HSE06 run on orthorhombic ScMo5 in Cmmm, no. 65 (remark: doubtful: it includes the strain energy of another functional's geometry) finished: energy of formation = 0.05 eV/atom
LDA run on FeScF6 in R-3, on the lattice of FeAuF6 finished: net moment = 0.62 μB/atom
PBEsol run on orthorhombic Sr2AuSb in Amm2, no. 38 finished: volume = 30.8 Å³/atom
r²SCAN run on tetragonal ordered Mg0.6Zn0.4O in I4/mmm, no. 139 finished: lattice constant a = 2.991 Å, lattice constant c = 21.17 Å, density = 4.975 g/cm³, mean distance to the nearest neighbour = 2.098 Å
r2SCAN+rVV10 run on tetragonal CoCu5 in P4/mmm, no. 123 finished: net moment = 0.29 μB/atom
r²SCAN run on Cu2HgPbS4 in I-42m finished: volume = 22.2 Å³/atom
vdW-DF2 run on cubic YHfPtPd in F-43m, no. 216 (remark: without LO-TO splitting) finished: top optical phonon = 158 cm-1
PBEsol run on monoclinic KNaMg2Sn4O10F2 in C2/m, no. 12 finished: lowest optical phonon at the zone centre (negative if imaginary) = 34.23 cm⁻¹, mean electronic relative permittivity = 3.137, long-wavelength refractive index (mean over directions) = 1.771
r²SCAN run on TiAuGa in F-43m, -3.6% biaxial strain in the (001) plane, other dimensions held finished: theoretical band gap = 0.78 eV
PBEsol run on tetragonal MgCeSn in I4/mmm, no. 139 finished: volume = 26.3 Å³/atom
r²SCAN run on rhombohedral La2GaSe in R-3m, no. 166 finished: phonon-limited resistivity at 300 K = 85.0 μΩ cm
r²SCAN run on trigonal ScCu2AlO4 in P-3m1, no. 164 finished: lowest optical phonon at the zone centre (negative if imaginary) = 62.35 cm⁻¹, lattice thermal conductivity across the c axis at 300 K = 14.20 W/(m K)